## triclinic Ba2P2TeO9 (#2)
r²SCAN results
computed least direct gap: 4.18 eV
computed band gap with spin-orbit coupling: 4.12 eV

## SrMn2(P2O7)2 (P-1)
r²SCAN+U results
computed least direct gap: 1.61 eV

## rhombohedral BaPdF6 (#166)
r²SCAN results
computed least direct gap: 2.58 eV

## monoclinic KV(SO4)2 (#12)
r²SCAN+U results
computed least direct gap: 1.59 eV

## monoclinic Fe2O(SO4)2 (#12)
r²SCAN+U results
computed least direct gap: 2.81 eV

## orthorhombic Sr2ZnSbP (#36)
r²SCAN+rVV10 results
computed least direct gap: 1.08 eV
computed band gap with spin-orbit coupling: 0.32 eV

## tetragonal SrLa2PtO5 (#127)
r²SCAN results
computed least direct gap: 3.15 eV
computed band gap with spin-orbit coupling: 2.71 eV

## AgZnF3 (R-3c)
r²SCAN results
computed least direct gap: 2.38 eV

## vimsite (CaB2O2(OH)4)
r²SCAN results
computed least direct gap: 6.52 eV

## rhombohedral MgGa2Se2S2 (#166)
r²SCAN+rVV10 results
computed least direct gap: 1.82 eV

## defect chalcopyrite HgAl2Te4
r²SCAN+rVV10 results
computed least direct gap: 1.56 eV
computed band gap with spin-orbit coupling: 1.27 eV

## orthorhombic Al3O3N (#62)
r²SCAN results
computed least direct gap: 5.05 eV

## TlCoF3 (Pm-3m)
r²SCAN+U results
computed least direct gap: 3.91 eV
computed band gap with spin-orbit coupling: 3.82 eV

## Na2ZnGeO4 (Pc)
r²SCAN results
computed least direct gap: 3.41 eV

## tetragonal Li3UO4 (#139)
r²SCAN+U results
computed least direct gap: 2.32 eV
computed band gap with spin-orbit coupling: 1.91 eV

## CsAlF4 (P-62m)
r²SCAN results
computed least direct gap: 8.11 eV